DD-PBE0 on HSE06 geometries run on wurtzite GaN in P63mc, Os on Ga's site, charge 0, spin 1/2, about Cs symmetry, nucleus: N with 3 Ga at 1.93 to 1.96 Å and 1 Os at 1.98 Å, 1.98 Å from the atom with the most spin finished: isotropic ¹⁴N hyperfine coupling a = 1.77 MHz, axial ¹⁴N hyperfine coupling b (A∥ = a + 2b) = 3.56 MHz, quadrupole coupling eQVzz/h of ¹⁴N = -0.80 MHz, net spin on the atom (in its Voronoi cell) = 0.054 electrons
HSE06 run on AlN, vacancy–Ga complex (V_N–Ga_Al), charge -2, spin 1/2, about Cs symmetry, nucleus: N with 4 Al at 1.86 to 1.94 Å, 3.55 Å from the atom with the most spin, mean of 2 alike finished: isotropic ¹⁴N hyperfine coupling a = 26.3 MHz, axial ¹⁴N hyperfine coupling b (A∥ = a + 2b) = 2.29 MHz, quadrupole coupling eQVzz/h of ¹⁴N = -0.21 MHz, field-gradient asymmetry η = 0.86, net spin on the atom (in its Voronoi cell) = 0.055 electrons, net s spin on the atom (in its PAW sphere) = 0.009 electrons